DFT results

C1 Ge1 Si2 (R3m) was studied in revPBE, where its DOS within ~0.2 eV of EF equals 0.205 states/eV per atom.

Within rev-vdW-DF2, Cd1 S2 Si1 (P6̄m2) is found to have a DOS within ~0.2 eV of EF of 0.194 states/eV per atom.

Within rev-vdW-DF2, Co1 Ni1 Pt2 Si2 (R3m) (P = 5 GPa) is found to have a DOS within ~0.2 eV of EF of 0.332 states/eV per atom.

Ge1 Hf2 Si1 (C2/m) (lattice fixed to that of Ti₂SiGe) was studied in DFT (r2SCAN), where its DOS within ~0.2 eV of EF equals 0.280 states/eV per atom and its average electron speed at the Fermi level equals 6.297 10⁵ m/s.

Pt3 Si2 Zn3 (Pmmm) was studied in WC, where its DOS within ~0.2 eV of EF equals 0.304 states/eV per atom.

C1 Ta1 Zr2 (P6₃/mmc) was studied in DFT-PBEsol, where its DOS within ~0.2 eV of EF equals 0.915 states/eV per atom.

Hf3ZrN4 (C2/m) (-1.5% uniaxial strain along [010]) was studied in DFT (r2SCAN), where its DOS within ~0.2 eV of EF equals 0.293 states/eV per atom, its E_strain equals 3.236 meV atom⁻¹ and its uniaxial tensile stress (negative in compression) equals -5.718 GPa.

An isolated sheet of Nb3 S4 Se2 was studied in DFT-PBE, where its DOS within ~0.2 eV of EF equals 0.790 states/eV per atom.

Within DFT-PBE, Ca1 Sn1 (Cmcm) is found to have a DOS within ~0.2 eV of EF of 0.493 states/eV per atom and an average electron speed at the Fermi level of 4.329 10⁵ m/s.

Al2 Te3 (P3̄m1) (uniaxial ε_[112̄0] = +2.4%, ε⊥ = 0) was studied in PBE+D3(BJ), where its DOS within ~0.2 eV of EF equals 0.329 states/eV per atom, its E_strain equals 3.926 meV atom⁻¹ and its uniaxial tensile stress (negative in compression) equals 1.998 GPa.

Cs1 Cu1 F4 Li1 (P4/mmm) was studied in DFT-PBE, where its DOS within ~0.2 eV of EF equals 0.133 states/eV per atom, its spin polarization near EF equals -97.47 % and its max. atomic spin moment ms equals 0.717 μB.

Within optB88-vdW, Mo1 Nb1 S6 W1 (Cm) (ε_biax = +1% in the (100) plane) is found to have a DOS within ~0.2 eV of EF of 0.339 states/eV per atom, an E_strain of 1.356 meV atom⁻¹ and a direction-averaged in-plane stress σip (positive for tension) of 1.149 GPa.